A (1 1 0) slab of La2Co3 in Cmce, No. 64 (4.3 Å film) was studied in r2SCAN meta-GGA, where its work function φ equals 2.2 eV. Within r2SCAN meta-GGA, a (0 0 1) slab of Sr2CuO3 in Immm, No. 71 (6.3 Å film) is found to have a work function φ of 2.0 eV.